First-principles data

crystal  space group  theory  result
orthorhombic InBr2F  Immm  r2SCAN+rVV10 shifted to the HSE06 gap  direct optical absorption onset E_onset at 1 μm⁻¹ 4.20 eV; calculated onset–gap separation (E_onset − E_gap) 0.48 eV; direct optical absorption onset E_onset at 10 μm⁻¹ 4.64 eV; direct-transition absorption coefficient α(589 nm) 0.00 per μm; theoretical maximum power conversion efficiency of a 0.5 μm thick solar cell from direct absorption 0.0 %
Au2GeBi  Pmmn  DFT (r2SCAN)  DOS(EF) (with SOC) 0.40 per eV per atom
tetragonal TaNb2Ir  P42/mmc  DFT (r2SCAN)  electric field gradient Vzz at Ta 11.2 ×10²¹ V/m²; asymmetry parameter of the electric field gradient at Ta 0.00; absolute value of eQV_zz/h at the tantalum nucleus 857 MHz; highest Ta NQR frequency 184 MHz; electric field gradient Vzz at Nb 9.25 ×10²¹ V/m²; asymmetry parameter of the electric field gradient at Nb 0.27
CaHAsO4  P2/c  DFT (r2SCAN)  electric field gradient Vzz at Ca -2.09 ×10²¹ V/m²; asymmetry parameter of the electric field gradient at Ca 0.30; absolute value of eQV_zz/h at the calcium nucleus 2.07 MHz; highest Ca NQR frequency 0.439 MHz; electric field gradient Vzz at H -0.41 ×10²¹ V/m²; asymmetry parameter of the electric field gradient at H 0.93